AuFeTe2 (P-3m1), (10-10) surface, 14.3 Å film | PBEsol (remark: doubtful) | average nearest-neighbor distance ⟨d_NN⟩: 2.619 Å | film thickness measured between the outermost atomic centers: 12.96 Å | minimum distance between any two atoms: 2.519 Å
(11-20) trigonal GaIn3N3As surface (P3m1, #156), t_film = 7.1 Å | PBEsol | average nearest-neighbor distance ⟨d_NN⟩: 2.106 Å | film thickness measured between the outermost atomic centers: 6.935 Å | minimum distance between any two atoms: 1.890 Å
(11-20) trigonal CuAgCl2 surface (P3m1, #156), t_film = 3.9 Å | PBE | average nearest-neighbor distance ⟨d_NN⟩: 2.278 Å | film thickness measured between the outermost atomic centers: 2.651 Å | minimum distance between any two atoms: 2.203 Å
(11-20) rhombohedral NbTiC2 surface (R-3m, #166), t_film = 6.2 Å | r2SCAN | average nearest-neighbor distance ⟨d_NN⟩: 2.069 Å | film thickness measured between the outermost atomic centers: 4.598 Å | minimum distance between any two atoms: 2.035 Å
(11-20) rhombohedral ZnCdTe2 surface (R3m, #160), t_film = 9.0 Å | PBE | average nearest-neighbor distance ⟨d_NN⟩: 2.688 Å | film thickness measured between the outermost atomic centers: 7.556 Å | minimum distance between any two atoms: 2.623 Å
(110) cubic BAs surface, t_film = 5.1 Å | r2SCAN | average nearest-neighbor distance ⟨d_NN⟩: 2.043 Å | film thickness measured between the outermost atomic centers: 3.782 Å | minimum distance between any two atoms: 2.034 Å
Cu (Fm-3m), (111) surface, 16.8 Å film | PBE | average nearest-neighbor distance ⟨d_NN⟩: 2.557 Å | film thickness measured between the outermost atomic centers: 14.62 Å | minimum distance between any two atoms: 2.553 Å
monoclinic BiSbTe3 (Cm, #8), 2D sheet, 1-layer-thick film | PBE+D3(BJ) | average nearest-neighbor distance ⟨d_NN⟩: 3.036 Å | thickness between the outermost atoms: 7.550 Å | lattice constant a: 4.289 Å | unit-cell parameter b: 22.34 Å
Hf2S (P63/mmc), (10-10) surface, 11.6 Å film | PBEsol | average nearest-neighbor distance ⟨d_NN⟩: 2.561 Å | film thickness measured between the outermost atomic centers: 10.40 Å | minimum distance between any two atoms: 2.503 Å
TiCoBi (F-43m), (110) surface, 8.4 Å film | r2SCAN | average nearest-neighbor distance ⟨d_NN⟩: 2.411 Å | film thickness measured between the outermost atomic centers: 7.024 Å | minimum distance between any two atoms: 2.215 Å
(100) orthorhombic SnCuNi2 surface (Ama2, #40), t_film = 8.5 Å | PBEsol | average nearest-neighbor distance ⟨d_NN⟩: 2.520 Å | film thickness measured between the outermost atomic centers: 6.767 Å | minimum distance between any two atoms: 2.472 Å
(100) tetragonal Pd2SrP2 surface (I4/mmm, #139), t_film = 8.4 Å | r2SCAN | average nearest-neighbor distance ⟨d_NN⟩: 2.481 Å | film thickness measured between the outermost atomic centers: 6.471 Å | minimum distance between any two atoms: 2.175 Å
(110) β-SrSi2 surface, t_film = 4.7 Å | PBEsol | average nearest-neighbor distance ⟨d_NN⟩: 2.594 Å | film thickness measured between the outermost atomic centers: 3.329 Å | minimum distance between any two atoms: 2.293 Å
(11-20) alpha-GeTe surface (R3m, #160), t_film = 6.2 Å | PBEsol | average nearest-neighbor distance ⟨d_NN⟩: 2.670 Å | film thickness measured between the outermost atomic centers: 4.034 Å | minimum distance between any two atoms: 2.564 Å
(110) cubic CoTi surface (Pm-3m, #221), t_film = 8.3 Å | PBEsol | average nearest-neighbor distance ⟨d_NN⟩: 2.448 Å | film thickness measured between the outermost atomic centers: 6.338 Å | minimum distance between any two atoms: 2.347 Å
(110) cubic FeRu surface (Pm-3m, #221), t_film = 8.4 Å | PBE | average nearest-neighbor distance ⟨d_NN⟩: 2.533 Å | film thickness measured between the outermost atomic centers: 6.582 Å | minimum distance between any two atoms: 2.489 Å
Sn2SbBr (P-6m2), (11-20) surface, 6.4 Å film | PBEsol | average nearest-neighbor distance ⟨d_NN⟩: 2.938 Å | film thickness measured between the outermost atomic centers: 4.527 Å | minimum distance between any two atoms: 2.885 Å
(001) FeB-type TiSi surface (Pnma, #62), t_film = 9.9 Å | PBEsol | average nearest-neighbor distance ⟨d_NN⟩: 2.449 Å | film thickness measured between the outermost atomic centers: 9.115 Å | minimum distance between any two atoms: 2.367 Å
(110) tetragonal InSc3YN5 surface (I4mm, #107), t_film = 6.9 Å | PBEsol | average nearest-neighbor distance ⟨d_NN⟩: 2.206 Å | film thickness measured between the outermost atomic centers: 4.803 Å | minimum distance between any two atoms: 2.104 Å
trigonal GeSe2 (P-3m1, #164), 2D sheet, 1-layer-thick film | PBE+D3(BJ) | average nearest-neighbor distance ⟨d_NN⟩: 2.571 Å | thickness between the outermost atoms: 3.047 Å | lattice constant a: 3.586 Å
(010) monoclinic Ag4GeCS6 surface (Cm, #8), t_film = 5.9 Å | PBE | average nearest-neighbor distance ⟨d_NN⟩: 2.133 Å | film thickness measured between the outermost atomic centers: 3.888 Å | minimum distance between any two atoms: 1.718 Å
(11-20) hexagonal Al2La2I surface (P6_3/mmc, #194), t_film = 6.5 Å | PBEsol | average nearest-neighbor distance ⟨d_NN⟩: 2.954 Å | film thickness measured between the outermost atomic centers: 4.629 Å | minimum distance between any two atoms: 2.557 Å
(010) monoclinic Zn3STe2 surface (Cm, #8), t_film = 6.3 Å | PBE | average nearest-neighbor distance ⟨d_NN⟩: 2.444 Å | film thickness measured between the outermost atomic centers: 4.868 Å | minimum distance between any two atoms: 2.304 Å
Y2C, thin film exposing the (11-20) face, ~7 Å thick, outermost Y replaced by Sc | PBEsol | average nearest-neighbor distance ⟨d_NN⟩: 2.195 Å | thickness between the outermost atoms: 4.908 Å | d_NN between a substituted site and the rest of the film: 2.148 Å